DFT results

Q: What does DFT-PBE give for V2Mo4Co7 (R-3m)?
A: The total magnetic moment per atom is 0.0 μB per atom.

Q: What does DFT-PBE give for FeCoSn2 (P6/mmm)?
A: The mean density of states in a window of roughly ±0.4 eV centred on E_F is 0.807 states/eV per atom, the spin polarisation of the electronic states near the Fermi level is -11.95 % and the highest spin magnetic moment among all atomic sites is 1.915 μB.

Q: What does DFT-PBE give for zircon-type YAsO4 (+0.8% uniaxial deformation along [100])?
A: The lowest optical phonon frequency at Γ (imaginary shown as negative) is 100.4 cm⁻¹, the direction-averaged optical dielectric constant is 3.588 and the static refractive index n(0) averaged over directions is 1.894.

Task: estimate the DFT-r2SCAN result for Y2Ge2O5 (P-3m1) (remark: doubtful: it includes the strain energy of another functional's geometry).
Answer: formation energy -2.2 eV atom⁻¹